- Rb4SSe (P4/mmm): PBEsol bulk modulus 16 GPa
- Ti2Ta3CN4 (No. 156): PBEsol bulk modulus 308 GPa
- TiHf3C2N2 (No. 25): MACE-MPA-0 (machine-learned potential) bulk modulus 275 GPa
- Mg4HgO5 (magnesium mercury oxide) (No. 87): LDA bulk modulus 160 GPa
- La2PbTiO6 (lanthanum lead titanium oxide) (No. 148): MACE-MPA-0 (machine-learned potential) bulk modulus 97 GPa
- CsAlSi (cesium aluminum silicide) (No. 187): WC bulk modulus 32 GPa
- LiCa2AsO (P4/mmm): PBEsol bulk modulus 68 GPa
- intermetallic CuIrNi2Al4 (No. 25): PBEsol bulk modulus 179 GPa
- Al2CO (P-4m2): PET-OMAD-S (machine-learned potential) bulk modulus 139 GPa
- ZrNi2P2 (P-3m1): PBEsol bulk modulus 175 GPa
- Mo3Ni (Pm-3n): HISS bulk modulus 291 GPa
- SrPbSn2O6 (Imm2): SevenNet-0+D3(BJ) (machine-learned potential) bulk modulus 152 GPa
- intermetallic Nb6WAl (No. 200): PET-MAD-S 1.6 (machine-learned potential) bulk modulus 147 GPa
- Ga2Cu2SeTe3 (No. 5): PBEsol bulk modulus 59 GPa
- Cd4BeS4Se (No. 160): MACE-MPA-0 (machine-learned potential) bulk modulus 53 GPa
- CuAgAsO4 (No. 82): SevenNet-0 (machine-learned potential) bulk modulus 44 GPa